P for Ge in the film (site 3, with 5 Ti and 2 Ge as neighbours) at a contact of amorphous Ti0.50Ge0.50 on Ge, sample 1 by HSE06+SOC => impurity segregation energy from the bulk -1.29 eV, change in electron Schottky barrier height -0.056 eV
insertion of SiH2 into the H3Si–SiH2CH3 bond by MP2 (Psi4, basis: jun-cc-pV(Q+d)Z) => E(products) − E(reactants) -242.75 kJ/mol